WSb2O6 [Fmm2]
functional: r2SCAN+rVV10
shear elastic modulus: 48 GPa
modulus of elasticity in tension: 116 GPa

Zr3C2N [P-3m1], interstitial Si
functional: DFT-r2SCAN
Si binding energy (one added atom): -6.23 eV
ΔV_rel(Si_i): 15.4 Å³
M_tot(host cell + one Si atom) − M_tot(host cell): 0.00 μ_B

ZnInSbTe [R3m, rhombohedral]
functional: r2SCAN+rVV10
volume per atom: 31.7 Å³/atom

BaSb2O4 [C2/m, monoclinic]
functional: the RPA on parting layers (on PBEsol's orbitals, with r2SCAN+rVV10's spacing and relaxation)
E_exf (RPA): 10.5 meV Å⁻²